DFT results

[hybrid DFT (HSE06)] BeCu2BrCl3 (space group Cm), -0.8% biaxial strain in the (010) plane (remark: without LO-TO splitting): maximum zone-center phonon frequency (no LO-TO splitting) = 547 1/cm